{"compound": "ordered NbCo2Al0.5Ga0.5", "space_group": "I-4m2", "method": "PET-OMat-S (machine-learned potential)", "transverse sound velocity vt of the polycrystalline aggregate [km/s]": 2.887, "Debye temperature derived from elastic moduli [K]": 408.7}
{"compound": "Pt3Sc2Ca", "space_group": "P4/mmm", "method": "MACE-MPA-0 (machine-learned potential)", "isotropic shear modulus μ (Hill approximation) [GPa]": 36.30, "Young's modulus E in the Hill approximation [GPa]": 96.23, "elastic constant C11 [GPa]": 123.1, "elastic constant C12 [GPa]": 72.08, "elastic constant C13 [GPa]": 72.15, "elastic constant C33 [GPa]": 151.9}
{"compound": "trigonal BaSi2", "space_group": "P-3m1", "method": "SG4", "calculated E_gap [eV]": 0.0, "lab value": "BaSi2 (Pnma): band gap = 1.3 eV"}
{"compound": "Mo2TiS8", "space_group": "C2/m", "method": "LDA", "density of states N(E) averaged over approximately EF ± 0.4 eV [states/eV per atom]": 0.503}
{"compound": "CrAu2Ni", "space_group": "I-4m2", "system": "-2.4% uniaxial strain along [110]", "method": "PBEsol", "volume per atom [Å³/atom]": 14}
{"compound": "TiNAt", "space_group": "Pmmn", "method": "rev-vdW-DF2", "isotropic shear modulus μ (Hill approximation) [GPa]": 30.14, "Young's modulus E in the Hill approximation [GPa]": 73.71, "ν_VRH": 0.223}
{"compound": "KH2PO3Se", "space_group": "Cm", "method": "r²SCAN", "electron effective mass m* [m0]": 0.44}
{"compound": "RuSrO3", "space_group": "Imma", "method": "PBEsol+DMFT", "maximum dynamically screened moment of a d shell in the paramagnetic state [μ_B]": 1.207, "largest instantaneous d-shell magnetic moment [μ_B]": 1.852, "effective mass enhancement": 2.552}